According to DFT (r2SCAN), Rh2NiCr (space group Pmmm) has an interband contribution to ε_2 at 0.5 eV of 153, an interband contribution to ε_2 at 0.75 eV of 94, an interband contribution to ε_2 at 1 eV of 70, an interband contribution to ε_2 at 1.25 eV of 46, an interband contribution to ε_2 at 1.5 eV of 38 and an interband contribution to ε_2 at 2 eV of 27.
According to DFT (r2SCAN), Y2AsO (space group Pmmn) has an interband contribution to ε_2 at 0.5 eV of 1.8, an interband contribution to ε_2 at 0.75 eV of 1.6, an interband contribution to ε_2 at 1 eV of 6.7, an interband contribution to ε_2 at 1.25 eV of 13, an interband contribution to ε_2 at 1.5 eV of 6.0 and an interband contribution to ε_2 at 2 eV of 3.9.
At the DFT (r2SCAN) level, Pd2SrAs2 (space group P4/mmm) shows an interband contribution to ε_2 at 3 eV of 6.5 and an interband contribution to ε_2 at 5 eV of 6.1.
According to r²SCAN+rVV10, V3S2 (space group I4/mmm) has an interband contribution to ε_2 at 3 eV of 13 and an interband contribution to ε_2 at 5 eV of 8.7.
According to DFT (r2SCAN), Sr3Al2Si4 (space group C2/m) has an interband contribution to ε_2 at 0.5 eV of 10, an interband contribution to ε_2 at 0.75 eV of 7.7, an interband contribution to ε_2 at 1 eV of 6.5, an interband contribution to ε_2 at 1.25 eV of 10, an interband contribution to ε_2 at 1.5 eV of 15 and an interband contribution to ε_2 at 2 eV of 17.
According to DFT (r2SCAN), Al2Pd2Mg (space group P4/mbm) has an interband contribution to ε_2 at 3 eV of 12 and an interband contribution to ε_2 at 5 eV of 4.8.
According to DFT (r2SCAN), Ca3Cu4Zn4 (space group I-43m) has an interband contribution to ε_2 at 3 eV of 6.6 and an interband contribution to ε_2 at 5 eV of 4.2.
At the DFT (r2SCAN) level, Sn3AsP2 (space group I4/mmm) shows an interband contribution to ε_2 at 3 eV of 20 and an interband contribution to ε_2 at 5 eV of 3.3.
According to DFT (r2SCAN), Ir4NbY2Ge3 (space group P-4m2) has an interband contribution to ε_2 at 3 eV of 16 and an interband contribution to ε_2 at 5 eV of 11.
At the DFT (r2SCAN) level, In2AuPd6 (space group C2/m) shows an interband contribution to ε_2 at 0.5 eV of 58, an interband contribution to ε_2 at 0.75 eV of 28, an interband contribution to ε_2 at 1 eV of 23, an interband contribution to ε_2 at 1.25 eV of 20, an interband contribution to ε_2 at 1.5 eV of 19 and an interband contribution to ε_2 at 2 eV of 13.
At the DFT (r2SCAN) level, Zr5Pb3Te (space group P63/mcm) shows an interband contribution to ε_2 at 0.5 eV of 67, an interband contribution to ε_2 at 0.75 eV of 55, an interband contribution to ε_2 at 1 eV of 34, an interband contribution to ε_2 at 1.25 eV of 24, an interband contribution to ε_2 at 1.5 eV of 21 and an interband contribution to ε_2 at 2 eV of 15.
At the DFT (r2SCAN) level, Ag2PtMg4 (space group R-3m) shows an interband contribution to ε_2 at 0.5 eV of 40, an interband contribution to ε_2 at 0.75 eV of 42, an interband contribution to ε_2 at 1 eV of 32, an interband contribution to ε_2 at 1.25 eV of 35, an interband contribution to ε_2 at 1.5 eV of 33 and an interband contribution to ε_2 at 2 eV of 16.
At the DFT (r2SCAN) level, InAuTi (space group P63/mmc) shows an interband contribution to ε_2 at 3 eV of 16 and an interband contribution to ε_2 at 5 eV of 13.
At the DFT (r2SCAN) level, Pd12CaB4 (space group Im-3) shows an interband contribution to ε_2 at 3 eV of 11 and an interband contribution to ε_2 at 5 eV of 8.6.
At the DFT (r2SCAN) level, Au5Ca2Si (space group I4mm) shows an interband contribution to ε_2 at 3 eV of 4.9 and an interband contribution to ε_2 at 5 eV of 4.8.
At the DFT (r2SCAN) level, Ga3PtRh (space group Immm) shows an interband contribution to ε_2 at 0.5 eV of 70, an interband contribution to ε_2 at 0.75 eV of 61, an interband contribution to ε_2 at 1 eV of 38, an interband contribution to ε_2 at 1.25 eV of 27, an interband contribution to ε_2 at 1.5 eV of 22 and an interband contribution to ε_2 at 2 eV of 18.
According to DFT (r2SCAN), Ru5TaZr2B2 (space group P4/mbm) has an interband contribution to ε_2 at 3 eV of 28 and an interband contribution to ε_2 at 5 eV of 16.
At the DFT (r2SCAN) level, Ta2Ni2Ir (space group P4/mbm) shows an interband contribution to ε_2 at 0.5 eV of 29, an interband contribution to ε_2 at 0.75 eV of 26, an interband contribution to ε_2 at 1 eV of 29, an interband contribution to ε_2 at 1.25 eV of 30, an interband contribution to ε_2 at 1.5 eV of 28 and an interband contribution to ε_2 at 2 eV of 19.
According to DFT (r2SCAN), Ru3Mo (space group P63/mmc) has an interband contribution to ε_2 at 3 eV of 43 and an interband contribution to ε_2 at 5 eV of 10.
According to DFT (r2SCAN), In2Au4ScLa (space group R-3m) has an interband contribution to ε_2 at 0.5 eV of 87, an interband contribution to ε_2 at 0.75 eV of 55, an interband contribution to ε_2 at 1 eV of 47, an interband contribution to ε_2 at 1.25 eV of 35, an interband contribution to ε_2 at 1.5 eV of 24 and an interband contribution to ε_2 at 2 eV of 12.
At the DFT (r2SCAN) level, Sc6O5N (space group C2/m) shows an interband contribution to ε_2 at 3 eV of 0.94 and an interband contribution to ε_2 at 5 eV of 0.66.
According to DFT (r2SCAN), CoFeAcB2 (space group I-4m2) has an interband contribution to ε_2 at 0.5 eV of 27, an interband contribution to ε_2 at 0.75 eV of 37, an interband contribution to ε_2 at 1 eV of 25, an interband contribution to ε_2 at 1.25 eV of 19, an interband contribution to ε_2 at 1.5 eV of 20 and an interband contribution to ε_2 at 2 eV of 15.
At the DFT (r2SCAN) level, AgZr2C (space group Cmcm) shows an interband contribution to ε_2 at 3 eV of 9.9 and an interband contribution to ε_2 at 5 eV of 8.8.
At the DFT (r2SCAN) level, AlGa8Ag2 (space group C2/m) shows an interband contribution to ε_2 at 0.5 eV of 117, an interband contribution to ε_2 at 0.75 eV of 97, an interband contribution to ε_2 at 1 eV of 69, an interband contribution to ε_2 at 1.25 eV of 49, an interband contribution to ε_2 at 1.5 eV of 45 and an interband contribution to ε_2 at 2 eV of 34.